Calculated properties

We ran r²SCAN+rVV10 on BaAgAuSb2 (P4/nmm) and found that its zz component of the Au electric-field-gradient tensor in its principal axis system is -12.0 ×10²¹ V/m², its η of the EFG at Au is 0.00, its abs(CQ) for Au is 159 MHz and its Au NQR frequency ν_NQR (highest line) is 79.4 MHz.